Formula, Space group, Method, Volume [Å³ per atom]
rhombohedral PdBrI, "R3m, No. 160", rev-vdW-DF2, 26.2